DFT results

RuPtCuSi [F-43m] / r²SCAN / mean Bader charge (Ru): -0.31 e / mean Bader charge (Pt): -0.94 e / mean Bader charge (Cu): 0.31 e / mean Bader charge (Si): 0.94 e
La4PSeS2 [P2/m] / r2SCAN+rVV10 / mean Bader charge (La): 1.60 e / mean Bader charge (P): -1.88 e / mean Bader charge (Se): -1.45 e / mean Bader charge (S): -1.54 e
MgIr3 [Cmmm] / r²SCAN / mean Bader charge (Mg): 1.63 e / mean Bader charge (Ir): -0.54 e
Pu2(CN2)3 [C2/m] / r²SCAN / mean Bader charge (Pu): 2.13 e / mean Bader charge (C): 1.77 e / mean Bader charge (N): -1.59 e
Mg4Rh2GaAl [P-6m2] / r²SCAN / mean Bader charge (Mg): 1.50 e / mean Bader charge (Rh): -3.44 e / mean Bader charge (Ga): -0.28 e / mean Bader charge (Al): 1.17 e
BaAgZn [P-6m2] / r²SCAN / mean Bader charge (Ba): 1.21 e / mean Bader charge (Ag): -0.83 e / mean Bader charge (Zn): -0.38 e
KHf4CN4 [R-3m] / r²SCAN / mean Bader charge (K): 0.78 e / mean Bader charge (Hf): 2.22 e / mean Bader charge (C): -2.23 e / mean Bader charge (N): -1.86 e
Cs3HF2 [P-3m1] / r2SCAN+rVV10 / mean Bader charge (Cs): 0.85 e / mean Bader charge (H): -0.76 e / mean Bader charge (F): -0.89 e
SrNi2Zn [R3m] / r²SCAN / mean Bader charge (Sr): 1.34 e / mean Bader charge (Ni): -0.56 e / mean Bader charge (Zn): -0.22 e
Cs3Sb2(NO3)3F6 [C2/c] / r²SCAN / mean Bader charge (Cs): 0.94 e / mean Bader charge (Sb): 2.19 e / mean Bader charge (N): 0.88 e / mean Bader charge (O): -0.58 e / mean Bader charge (F): -0.77 e
Ru2WAl [Fm-3m] / r²SCAN / mean Bader charge (Ru): -1.34 e / mean Bader charge (W): 0.71 e / mean Bader charge (Al): 1.97 e
BaTe6 [P21/m] / r2SCAN+rVV10 / mean Bader charge (Ba): 1.41 e / mean Bader charge (Te): -0.23 e
Sc3Ir2In [P4/mmm] / r²SCAN / mean Bader charge (Sc): 1.56 e / mean Bader charge (Ir): -1.83 e / mean Bader charge (In): -1.01 e
PdP2S6 [C2] / r2SCAN+rVV10 / mean Bader charge (Pd): 0.59 e / mean Bader charge (P): 1.31 e / mean Bader charge (S): -0.54 e
olivine-type Li2ZnCl4 / r²SCAN / mean Bader charge (Li): 0.92 e / mean Bader charge (Zn): 1.17 e / mean Bader charge (Cl): -0.75 e
LaIr3 [R-3m] / r²SCAN / mean Bader charge (La): 1.57 e / mean Bader charge (Ir): -0.52 e
Na3Y3NpTe8 [R-3m] / r2SCAN+rVV10 / mean Bader charge (Na): 0.85 e / mean Bader charge (Y): 1.87 e / mean Bader charge (Np): 1.72 e / mean Bader charge (Te): -1.24 e
CdMn2Br6 [C2/m] / r2SCAN+U+rVV10 / mean Bader charge (Cd): 1.08 e / mean Bader charge (Mn): 1.35 e / mean Bader charge (Br): -0.63 e
SrIr4Zn8 [I4/mmm] / r²SCAN / mean Bader charge (Sr): 1.36 e / mean Bader charge (Ir): -1.00 e / mean Bader charge (Zn): 0.33 e
IrInGa2 [Cmcm] / r²SCAN / mean Bader charge (Ir): -1.36 e / mean Bader charge (In): 0.69 e / mean Bader charge (Ga): 0.34 e
Ba2Pt4Ge3Sb [P-4m2] / r²SCAN / mean Bader charge (Ba): 1.31 e / mean Bader charge (Pt): -0.96 e / mean Bader charge (Ge): 0.29 e / mean Bader charge (Sb): 0.35 e
Gd2SiI2 [P-3m1] / r2SCAN+rVV10 / mean Bader charge (Gd): 1.65 e / mean Bader charge (Si): -1.95 e / mean Bader charge (I): -0.68 e
γ-CuMoO4 / r²SCAN / mean Bader charge (Cu): 1.30 e / mean Bader charge (Mo): 2.79 e / mean Bader charge (O): -1.02 e
BaCaPtAl [R3m] / r2SCAN+rVV10 / mean Bader charge (Ba): 0.88 e / mean Bader charge (Ca): 0.98 e / mean Bader charge (Pt): -3.06 e / mean Bader charge (Al): 1.20 e